According to rev-vdW-DF2, Ga substituting for N in free-standing single-layer h-BN (remark: the conduction band edge is a weakly bound state; such values missed their lab check) has an E<sub>c</sub> − ε(+/0) of 3.49 eV and an E<sub>c</sub> − ε(0/-) of 0.56 eV.

According to HSE06 (relaxed in HSE06), N-doped amorphous In-Zn-O (one N_O, In:Zn = 1:1) (at the oxygen site whose three bonds to indium measured 2.08, 2.12 and 2.15 Å before defect formation) (remark: a learned potential made the glass; not checked against measurements, and a related check on crystals missed; one site in one model; may include the glass's own relaxation; includes a lasting rearrangement of the glass) has an E<sub>c</sub> − ε(+/0) of 1.43 eV, an ε(+/-) − E<sub>v</sub> of 1.12 eV and an ε(+/0) − E<sub>v</sub> of 0.58 eV.

According to r²SCAN, nitrogen substituting for oxygen in amorphous indium gallium zinc oxide (In:Ga:Zn = 3:1:1) (in place of an O atom that was bonded to four In atoms at 2.12, 2.24, 2.34 and 2.37 Å) (remark: a learned potential made the glass; not checked against measurements, and a related check on crystals missed; a single hole may be bound too weakly; one site in one model) has an E<sub>c</sub> − ε(0/-) of 0.46 eV and an ε(0/-) − E<sub>v</sub> of 0.68 eV.

At the HISS level, interstitial O in amorphous In-Ga-Zn oxide (In:Ga:Zn = 10:1:1) (mean over sites) (remark: a learned potential made the glass; not checked against measurements, and a related check on crystals missed) shows an E<sub>c</sub> − ε(0/2-) of 1.02 eV and an ε(0/2-) − E<sub>v</sub> of 1.95 eV.

At the r²SCAN level, (O<sub>2</sub>)_i in amorphous In–Ga–Zn–O (In:Ga:Zn = 3:1:2) (next to a void, where at charge 0 it settles as molecular O<sub>2</sub> in the triplet state, both O atoms lacking bonds to metal cations) (remark: a learned potential made the glass; not checked against measurements, and a related check on crystals missed; one site in one model; includes a lasting rearrangement of the glass) shows an E<sub>c</sub> − ε(0/2-) of 0.01 eV and an E<sub>c</sub> − ε(-/2-) of 0.10 eV.

According to r²SCAN, substitutional N at the O site in amorphous InGaZnO<sub>4</sub> quenched at 3 K/ps (oxygen site, original nearest neighbors: Ga 1.84 Å, In 2.06 Å, In 2.12 Å) (remark: a learned potential made the glass; not checked against measurements, and a related check on crystals missed; the RPA puts such levels lower in energy; one site in one model) has an E<sub>c</sub> − ε(+/-) of 0.75 eV.

According to HSE06, O_i in a-In-Ga-O (In:Ga = 1:1) (at a site where it rests at charge 0 as a peroxide ion, with O bonded to Ga at 1.96 Å, Ga at 2.01 Å, and O bonded to Ga at 1.89 Å) (remark: a learned potential made the glass; not checked against measurements, and a related check on crystals missed; a single hole may be bound too weakly; one site in one model) has an E<sub>c</sub> − ε(0/-) of 0.64 eV, an E<sub>c</sub> − ε(-/2-) of 1.20 eV, an ε(0/-) − E<sub>v</sub> of 1.95 eV and an ε(-/2-) − E<sub>v</sub> of 1.39 eV.

At the HISS level, O_i in a-Ga-Zn-O (Ga:Zn = 1:5) (at a site where it relaxes in charge state 0 to a peroxide ion, with O–Zn bonds of 2.03 and 2.04 Å on one O and 1.90 and 2.16 Å on the other) (remark: a learned potential made the glass; not checked against measurements, and a related check on crystals missed; one site in one model) shows an E<sub>c</sub> − ε(0/2-) of 1.76 eV and an ε(0/2-) − E<sub>v</sub> of 1.65 eV.

According to r²SCAN, fluorine substituting for oxygen in amorphous indium gallium zinc oxide (In:Ga:Zn = 1:3:2) (at the oxygen site bound to gallium at 1.86 and 1.89 Å and to indium at 2.19 Å before defect formation) (remark: a learned potential made the glass; not checked against measurements; one site in one model; in a larger cell the conduction band may take its electrons; includes a lasting rearrangement of the glass) has an E<sub>c</sub> − ε(+/-) of -0.57 eV.

According to r²SCAN, interstitial O in amorphous Ga-Zn oxide (Ga:Zn = 1:1) (at a site where it rests at charge 0 as a peroxide ion, with O bonded to Zn at 1.99 Å, Ga at 2.01 Å, and O bonded to Ga at 1.89 Å) (remark: a learned potential made the glass; not checked against measurements, and a related check on crystals missed; the RPA puts such levels lower in energy; one site in one model; includes a lasting rearrangement of the glass) has an E<sub>c</sub> − ε(0/2-) of 1.16 eV.

At the HSE06 level, nitrogen substituting for oxygen in amorphous indium gallium zinc oxide (In:Ga:Zn = 2:2:1) (oxygen site, original nearest neighbors: Ga 1.86 Å, In 2.09 Å, In 2.23 Å) (remark: a learned potential made the glass; not checked against measurements, and a related check on crystals missed; the RPA puts such levels lower in energy; one site in one model; includes a lasting rearrangement of the glass) shows an E<sub>c</sub> − ε(+/-) of 0.93 eV.

According to HISS, nitrogen substituting for oxygen in amorphous indium gallium zinc oxide (In:Ga:Zn = 2:1:2) (in place of an O atom that was bonded to two Zn (2.03, 2.08 Å) and two In (2.11, 2.25 Å)) (remark: a learned potential made the glass; not checked against measurements, and a related check on crystals missed; one site in one model) has an E<sub>c</sub> − ε(+/-) of 1.17 eV and an ε(+/-) − E<sub>v</sub> of 2.14 eV.